Simulation summary

## monoclinic P21/c Hf0.5Zr0.5O2 co-doped with Mg (6.25%) and W (6.25%) on the cation sublattice, fully relaxed, single Hf14Zr14Mg2W2O64 SQS
r2SCAN+rVV10 results
density (ρ): 7.897 g cm⁻³
effective frequency of the polar lattice vibrations: 340 cm⁻¹

## Si(SiH3)3-Br + OH⁻ (Si-Br cleavage in water, cluster model of halogen-etched Si), 1 extra explicit H2O, etchant concentration 1 mol/L, direct, adduct-free
PBE0-D3(BJ)/SMD//B3LYP-D4 results
remark: this method missed its lab check; no saddle was found, so a constrained structure stands in for it; in ωB97M-V/SMD it lies below a neighboring minimum, so is no barrier from that side; with so few waters the separated reactants lie too high, so the etchant seems too reactive
ΔG(separated reactants → TS, 25 °C) for concerted Si–O formation, Si–Br cleavage and H transfer: 31.0 kJ/mol

## an O vacancy with added 2 H near the interface of SiO2 on Si(001) (model 2), 0.2 Å into the amorphous SiO2 from interface 1
HSE results
remark: one site in one model; one charge is only metastable; this method missed its lab check
thermodynamic transition level ε(+2/+1) relative to the Si valence band maximum: -0.35 eV
thermodynamic transition level ε(+2/0) relative to the Si valence band maximum: -1.01 eV
thermodynamic transition level ε(+1/0) relative to the Si valence band maximum: -1.67 eV

## bare MgO(100), one impact of a neutral 5 eV H atom, incident along the normal, on a line that passes 1.09 Å from O at the top and 1.11 Å from Mg at the top, slab at 0 K, depths below the host's highest atom, negative above it
r2SCAN molecular dynamics results
remark: the total energy wasn't well conserved; one trajectory, not a mean
potential energy gain after 11.9 fs: 2.78 eV
potential energy gain after 15.4 fs: 3.25 eV
potential energy gain after 55.2 fs: 2.76 eV
potential energy gain after 106.2 fs: 2.60 eV
potential energy gain after 156.6 fs: 2.74 eV
potential energy gain after 217.4 fs: 2.29 eV

## monoclinic (P21/c) Hf0.25Zr0.75O2 with Gd on 6.25% of the cation sites and compensating vacancies on 1.56% of the O sites, stress-free, one quasi-random Zr23Hf7Gd2O63 cell
DFT-LDA results
remark: not checked against measurements; 4f levels left out
computed band gap (counting any defect levels): 3.64 eV

## single O atom inserted into amorphous W2C, most favorable site in a single supercell, 2.02, 2.05, 2.09 and 2.16 Å from nearby W atoms, zero-point energy not included
r²SCAN results
remark: not checked against measurements; a most stable site has a host atom moved to another place, and a lower one may have been missed; a learned potential made the glass
solution energy per atom at the energetically most favourable site, relative to spin-triplet O2(g): -2.86 eV

## initially unpassivated niobium (110) surface with hydrogen adsorbed to an areal density of 9.8 atoms/nm², reaction 1/2 H2(g) → H(surface), 0.92 nm² supercell
rev-vdW-DF2//r2SCAN+rVV10 results
remark: r2SCAN+rVV10 missed its lab check
mean reaction energy between zero coverage and this coverage: -0.93 eV
mean energy of reaction for raising the coverage from 6.5 per nm² to this value: -0.88 eV

## O vacancy (V_O) near the interface in Al-doped HfO2 on SiO2 on Si(001), 0.8 Å into the amorphous SiO2 from interface 2, the first interface of SiO2 with HfO2, total charge 0, reaction: Si-Si + H2O → Si-OH + H-Si
HSE results
remark: one path at one site in one model; an end point may not be fully relaxed; may include a change elsewhere in the stack; not checked against measurements
initial-state energy relative to the isolated neutral site and gas-phase H2O: 0.28 eV
relative energy of the transition state (zero: separated neutral site and H2O gas molecule): 1.87 eV
energy change from the isolated neutral site and gaseous H2O to the final state: -0.97 eV

## clean amorphous InGaZnO4 surface, band of the symmetric C-H stretch of CH3 bonded to two Zn (one mode per cell) at the reacting site after the step AlMe2* → AlMe* + Me* (earlier: AlMe3 monomer dissociates at its bond to Me), 1.2 nm² surface cell
GGA-PBEsol results
remark: not checked against measurements; one small patch, and a learned potential made the glass; the product may have lower forms
IR intensity per cell with the field normal to the surface: 0.0 km/mol

## clean β-Si3N4 (0001) surface after reconstruction, one impact of a neutral 5 eV O atom, normal incidence, impact line 1.78 Å from a N atom 0.8 Å below the top and 0.46 Å from a Si atom 1.9 Å below the top, slab at 0 K
RPBE on r2SCAN geometries results
remark: not checked against measurements; one trajectory, not a mean
energy of the relaxed slab containing the O, plus the ejecta at rest, minus that of the untouched slab and the free projectile: -2.88 eV

## zinc-blende BN, vacancy-Mg pair (VN–MgB), ground-state structure at each charge state q
r²SCAN results
remark: not checked against measurements
defect relaxation volume for q = 0: 5.9 Å^3
slope of the defect formation energy versus biaxial strain in the (001) plane (tensile positive) for charge state 0: -226 meV/%
strain derivative of the defect formation energy for uniaxial stress along [110] (tensile strain positive), charge state 0, minimum over defect orientations: -129 meV/%
strain derivative of the defect formation energy for uniaxial stress along [110] (tensile strain positive), charge state 0, maximum over defect orientations: -98 meV/%

## H interstitial in 1:1:1 (In:Ga:Mg) amorphous In-Ga-Mg oxide, structure 1, 154 atoms per cell, E_F = E_C, μ = ½E(H2)
r²SCAN results
remark: a learned potential made the glass; not checked against measurements; includes a lasting rearrangement of the glass
formation energy E_f at the most favorable site for OH with two neighboring trapped electrons at charge -1: -0.60 eV